First-principles data

With r2SCAN meta-GGA, we obtain for B24Nb10TiV (space group P-3m1, trigonal) a formation energy of -0.78 eV/atom.
Calculations on K2MgS2 (space group Ibam, orthorhombic) with HSE06 hybrid DFT yield a computed least direct gap of 4.12 eV, a density of 1.99 g/cm³ and an energy above competing phases of -36 meV/atom.
Calculations on O3SeZr2 (space group P21, monoclinic) with r2SCAN meta-GGA yield a bulk modulus of 127 GPa.
Calculations on Ga3O7V (space group R3m, rhombohedral) with a fit to the RPA's screening (on r2SCAN's bands) yield an inverse range of the screening of 1.40 Å⁻¹.